DFT results

formula; space group; case; functional; remark; result; observed
w-BN; -; +2% biaxial strain in the (0001) plane; LDA; -; "lowest zone-center optical phonon frequency (negative if imaginary) 473.1 cm^-1; relative permittivity ε_r (electronic contribution, averaged over directions) 4.604"; unstrained BN (cubic, F-43m): electronic permittivity = 4.5 (300 K)
zinc-blende InAs; F-43m; +1.5% uniaxial strain along [111], other dimensions held; PBEsol; -; computed band-gap energy 0.0 eV; unstrained InAs (F-43m): band gap = 0.35 eV (bulk)
GaTe; -; sheet, +6% uniaxial strain in its plane, at right angles to a shortest lattice vector; PBE; -; electron effective mass m* 0.11 mₑ; -
Li2BiNbO6; Amm2; -; PET-OMat-S (machine-learned potential); -; average volume per atom 15 Å^3/atom; -
Ge3Si2C3; P3m1; -; LDA; -; average volume per atom 14 Å^3/atom; -
CrMnSe2; P-3m1; -; LDA; "not the ground state; doubtful: the cell isn't fully relaxed"; computed band-gap energy 0.0 eV; -
ordered W0.5Mo0.5O3; P4/n; +1% biaxial strain in the (001) plane; TPSS; doubtful: the gap is so narrow that the bands may be inverted; electron effective mass m* 0.22 mₑ; -
ordered Rb0.5K0.5CoF3; P4/mmm; -; r2SCAN; -; total magnetic moment per atom 0.0 μB per atom; -
3R-MoS2; R3m; at 2 GPa; GFN1-xTB (tight binding); doubtful: it relaxed to a cell whose proportions differ from the given one's by over 8%; computed band-gap energy 1.1 eV; -
A15 Nb3Ga; Pm-3n; -; WC; -; computed band-gap energy 0.0 eV; band gap = 0 eV (A15, a metal, no gap)
ordered CsI0.5Br0.5; P4/mmm; -; PET-MAD-S 1.6 (machine-learned potential); -; B_0 13 GPa; -
Y2Hf3C4P; R3m; -; LDA; -; N(E) within ~0.2 eV of E_F 0.279 states/eV per atom; -
TlNa2AgO2; I4mm; -; r2SCAN+D4; -; direction-averaged hole mass m_h (harmonic mean) 0.493 mₑ; -
trigonal Te; P3_121; -; PBE+D3(BJ); -; "unit cell dimension a 4.297 Å; cell length c 5.956 Å; calculated density 6.675 g/cm^3; average distance from each atom to its closest neighbor 2.938 Å; min. Te–1NN distance 2.938 Å; maximum distance from Te to its first-shell neighbors 2.938 Å"; a = 4.457, c = 5.927 Å (hexagonal), density = 6.25 g/cm³ (hexagonal-rhombohedral)
TiNbN2; P321; -; MACE-MPA-0 (machine-learned potential); -; B_0 281 GPa; -
Ge2BC2; I4/mmm; -; r2SCAN; -; formation energy from the elements 1.0 eV/atom; -
BAl3As4; Amm2; +3% biaxial strain in the (100) plane; PBEsol; -; "maximum distance from B to its first-shell neighbors 2.265 Å; lattice strain perpendicular to the (100) planes -1.540 %"; -
ordered In0.5Ga0.5S; P-6m2; -; r2SCAN+rVV10; without LO-TO splitting; highest optical phonon frequency at Γ 341 cm^-1; -
ScIn3B3; R3m; +3% biaxial strain in the (0001) plane; revPBE; -; computed band-gap energy 0.0 eV; -
Hf3Si3N8; R3; -; PBE; -; computed band-gap energy 2.9 eV; -
Na4RuIrO6; C2; +1% uniaxial strain along [100]; PBEsol; -; total magnetic moment per atom 0.2 μB per atom; -
Si2CGe; P-4m2; -1% uniaxial strain along [100]; PET-MAD-S 1.6 (machine-learned potential); -; average volume per atom 15 Å^3/atom; -
CrTiNbN3; P3m1; -; WC; -; "N(E) within ~0.4 eV of E_F 0.440 states/eV per atom; spin polarisation near the Fermi level -0.33 %; maximum local spin moment 2.107 μ_B"; -
HfPtP2Cl2; P2/m; -; r2SCAN; -; "calculated density 6.753 g/cm^3; average distance from each atom to its closest neighbor 2.374 Å; unit cell dimension a 5.881 Å; unit-cell parameter b 3.936 Å; cell length c 6.116 Å; conventional-cell β 118.4 degrees"; -